r²SCAN run on Fe2MnAl (space group F-43m, #216) finished: interband part of Im ε(ω) at a photon energy of 0.5 eV = 46, interband part of Im ε(ω) at a photon energy of 0.75 eV = 31, interband part of Im ε(ω) at a photon energy of 1 eV = 20, interband part of Im ε(ω) at a photon energy of 1.25 eV = 18, interband part of Im ε(ω) at a photon energy of 1.5 eV = 18, interband part of Im ε(ω) at a photon energy of 2 eV = 17
r²SCAN run on Pd7InBi2 (space group I4/mmm, #139) finished: interband part of Im ε(ω) at a photon energy of 0.5 eV = 64, interband part of Im ε(ω) at a photon energy of 0.75 eV = 62, interband part of Im ε(ω) at a photon energy of 1 eV = 46, interband part of Im ε(ω) at a photon energy of 1.25 eV = 36, interband part of Im ε(ω) at a photon energy of 1.5 eV = 31, interband part of Im ε(ω) at a photon energy of 2 eV = 20
r²SCAN run on Zr2Rh3Ge (space group P63/mmc, #194) finished: interband part of Im ε(ω) at a photon energy of 0.5 eV = 73, interband part of Im ε(ω) at a photon energy of 0.75 eV = 46, interband part of Im ε(ω) at a photon energy of 1 eV = 34, interband part of Im ε(ω) at a photon energy of 1.25 eV = 46, interband part of Im ε(ω) at a photon energy of 1.5 eV = 40, interband part of Im ε(ω) at a photon energy of 2 eV = 27
r²SCAN run on SrLaN4 (space group C2, #5) finished: interband part of Im ε(ω) at a photon energy of 3 eV = 2.4, interband part of Im ε(ω) at a photon energy of 5 eV = 3.5
r²SCAN run on W4Mo3Cr (space group P4/mmm, #123) finished: interband part of Im ε(ω) at a photon energy of 3 eV = 23, interband part of Im ε(ω) at a photon energy of 5 eV = 23
r²SCAN run on Zr8ZnC4 (space group I4/m, #87) finished: interband part of Im ε(ω) at a photon energy of 0.5 eV = 55, interband part of Im ε(ω) at a photon energy of 0.75 eV = 39, interband part of Im ε(ω) at a photon energy of 1 eV = 35, interband part of Im ε(ω) at a photon energy of 1.25 eV = 24, interband part of Im ε(ω) at a photon energy of 1.5 eV = 17, interband part of Im ε(ω) at a photon energy of 2 eV = 13
r²SCAN run on Zr2RuAl3 (space group P63/mmc, #194) finished: interband part of Im ε(ω) at a photon energy of 3 eV = 15, interband part of Im ε(ω) at a photon energy of 5 eV = 9.5
r²SCAN run on SrPtSn2 (space group P21/m, #11) finished: interband part of Im ε(ω) at a photon energy of 3 eV = 10, interband part of Im ε(ω) at a photon energy of 5 eV = 6.0
r2SCAN+U run on MnPtCr2O8 (space group Cmmm, #65) finished: interband part of Im ε(ω) at a photon energy of 0.5 eV = 22, interband part of Im ε(ω) at a photon energy of 0.75 eV = 11, interband part of Im ε(ω) at a photon energy of 1 eV = 8.3, interband part of Im ε(ω) at a photon energy of 1.25 eV = 3.2, interband part of Im ε(ω) at a photon energy of 1.5 eV = 2.5, interband part of Im ε(ω) at a photon energy of 2 eV = 2.1
r²SCAN run on Mg3Ni20P6 (space group Fm-3m, #225) finished: interband part of Im ε(ω) at a photon energy of 0.5 eV = 73, interband part of Im ε(ω) at a photon energy of 0.75 eV = 52, interband part of Im ε(ω) at a photon energy of 1 eV = 50, interband part of Im ε(ω) at a photon energy of 1.25 eV = 37, interband part of Im ε(ω) at a photon energy of 1.5 eV = 29, interband part of Im ε(ω) at a photon energy of 2 eV = 14
r²SCAN run on Y2Mg2Fe (space group I4/mmm) finished: interband part of Im ε(ω) at a photon energy of 0.5 eV = 51, interband part of Im ε(ω) at a photon energy of 0.75 eV = 35, interband part of Im ε(ω) at a photon energy of 1 eV = 37, interband part of Im ε(ω) at a photon energy of 1.25 eV = 31, interband part of Im ε(ω) at a photon energy of 1.5 eV = 26, interband part of Im ε(ω) at a photon energy of 2 eV = 17
r²SCAN run on La2RuSi3 (space group Fmmm, #69) finished: interband part of Im ε(ω) at a photon energy of 0.5 eV = 56, interband part of Im ε(ω) at a photon energy of 0.75 eV = 36, interband part of Im ε(ω) at a photon energy of 1 eV = 25, interband part of Im ε(ω) at a photon energy of 1.25 eV = 20, interband part of Im ε(ω) at a photon energy of 1.5 eV = 18, interband part of Im ε(ω) at a photon energy of 2 eV = 16
r²SCAN run on MgIrPdZn (space group F-43m, #216) finished: interband part of Im ε(ω) at a photon energy of 0.5 eV = 23, interband part of Im ε(ω) at a photon energy of 0.75 eV = 31, interband part of Im ε(ω) at a photon energy of 1 eV = 31, interband part of Im ε(ω) at a photon energy of 1.25 eV = 28, interband part of Im ε(ω) at a photon energy of 1.5 eV = 22, interband part of Im ε(ω) at a photon energy of 2 eV = 17
r²SCAN run on BaPt2Si (space group Pnma, #62) finished: interband part of Im ε(ω) at a photon energy of 3 eV = 11, interband part of Im ε(ω) at a photon energy of 5 eV = 5.9
r²SCAN run on Sc5NiPd4 (space group P4/mmm, #123) finished: interband part of Im ε(ω) at a photon energy of 0.5 eV = 10, interband part of Im ε(ω) at a photon energy of 0.75 eV = 11, interband part of Im ε(ω) at a photon energy of 1 eV = 16, interband part of Im ε(ω) at a photon energy of 1.25 eV = 8.9, interband part of Im ε(ω) at a photon energy of 1.5 eV = 6.0, interband part of Im ε(ω) at a photon energy of 2 eV = 6.4
r²SCAN run on NiSn2 (space group Fm-3m) finished: interband part of Im ε(ω) at a photon energy of 3 eV = 14, interband part of Im ε(ω) at a photon energy of 5 eV = 5.4
r²SCAN run on Y2NiCu4Ga3 (space group P-4m2, #115) finished: interband part of Im ε(ω) at a photon energy of 0.5 eV = 107, interband part of Im ε(ω) at a photon energy of 0.75 eV = 55, interband part of Im ε(ω) at a photon energy of 1 eV = 34, interband part of Im ε(ω) at a photon energy of 1.25 eV = 22, interband part of Im ε(ω) at a photon energy of 1.5 eV = 15, interband part of Im ε(ω) at a photon energy of 2 eV = 11
r²SCAN run on La3Pd4As4 (space group Immm, #71) finished: interband part of Im ε(ω) at a photon energy of 3 eV = 12, interband part of Im ε(ω) at a photon energy of 5 eV = 8.5
r2SCAN+rVV10 run on La4HfAs5 (space group I4, #79) finished: interband part of Im ε(ω) at a photon energy of 3 eV = 10, interband part of Im ε(ω) at a photon energy of 5 eV = 8.7
r²SCAN run on LaMg2Al2 (space group I4/mmm) finished: interband part of Im ε(ω) at a photon energy of 3 eV = 12, interband part of Im ε(ω) at a photon energy of 5 eV = 4.8
r²SCAN run on BaPt4Zn9 (space group I4/mcm, #140) finished: interband part of Im ε(ω) at a photon energy of 3 eV = 8.9, interband part of Im ε(ω) at a photon energy of 5 eV = 5.2
r²SCAN run on Pd3PtSi2 (space group Pmc21) finished: interband part of Im ε(ω) at a photon energy of 0.5 eV = 33, interband part of Im ε(ω) at a photon energy of 0.75 eV = 17, interband part of Im ε(ω) at a photon energy of 1 eV = 20, interband part of Im ε(ω) at a photon energy of 1.25 eV = 23, interband part of Im ε(ω) at a photon energy of 1.5 eV = 26, interband part of Im ε(ω) at a photon energy of 2 eV = 25
r²SCAN run on Zr3Fe2In3 (space group P-62m, #189) finished: interband part of Im ε(ω) at a photon energy of 3 eV = 17, interband part of Im ε(ω) at a photon energy of 5 eV = 9.1
r²SCAN run on Sc4Pd2ZnIn (space group R-3m) finished: interband part of Im ε(ω) at a photon energy of 0.5 eV = 34, interband part of Im ε(ω) at a photon energy of 0.75 eV = 13, interband part of Im ε(ω) at a photon energy of 1 eV = 7.7, interband part of Im ε(ω) at a photon energy of 1.25 eV = 8.7, interband part of Im ε(ω) at a photon energy of 1.5 eV = 7.1, interband part of Im ε(ω) at a photon energy of 2 eV = 7.6
r²SCAN run on Ba4Sc3UO12 (space group Im-3m, #229) finished: interband part of Im ε(ω) at a photon energy of 3 eV = 1.3, interband part of Im ε(ω) at a photon energy of 5 eV = 1.2
r²SCAN run on LaPtGa2Al (space group Imm2) finished: interband part of Im ε(ω) at a photon energy of 0.5 eV = 47, interband part of Im ε(ω) at a photon energy of 0.75 eV = 52, interband part of Im ε(ω) at a photon energy of 1 eV = 35, interband part of Im ε(ω) at a photon energy of 1.25 eV = 25, interband part of Im ε(ω) at a photon energy of 1.5 eV = 26, interband part of Im ε(ω) at a photon energy of 2 eV = 19
r²SCAN run on YRh3 (space group R-3m, #166) finished: interband part of Im ε(ω) at a photon energy of 3 eV = 17, interband part of Im ε(ω) at a photon energy of 5 eV = 7.0
r²SCAN run on Er7Ni2Te2 (space group Imm2, #44) finished: interband part of Im ε(ω) at a photon energy of 3 eV = 9.9, interband part of Im ε(ω) at a photon energy of 5 eV = 7.8
r²SCAN run on La4PdZn (space group F-43m) finished: interband part of Im ε(ω) at a photon energy of 0.5 eV = 103, interband part of Im ε(ω) at a photon energy of 0.75 eV = 75, interband part of Im ε(ω) at a photon energy of 1 eV = 59, interband part of Im ε(ω) at a photon energy of 1.25 eV = 43, interband part of Im ε(ω) at a photon energy of 1.5 eV = 34, interband part of Im ε(ω) at a photon energy of 2 eV = 19
r²SCAN run on ScRhAu (space group P63/mmc, #194) finished: interband part of Im ε(ω) at a photon energy of 3 eV = 17, interband part of Im ε(ω) at a photon energy of 5 eV = 8.8
r²SCAN run on Ca2AgSi3 (space group Fddd, #70) finished: interband part of Im ε(ω) at a photon energy of 3 eV = 15, interband part of Im ε(ω) at a photon energy of 5 eV = 7.0
r²SCAN run on Ca3Pd2In3Ge (space group P-62m, #189) finished: interband part of Im ε(ω) at a photon energy of 0.5 eV = 71, interband part of Im ε(ω) at a photon energy of 0.75 eV = 52, interband part of Im ε(ω) at a photon energy of 1 eV = 28, interband part of Im ε(ω) at a photon energy of 1.25 eV = 25, interband part of Im ε(ω) at a photon energy of 1.5 eV = 24, interband part of Im ε(ω) at a photon energy of 2 eV = 20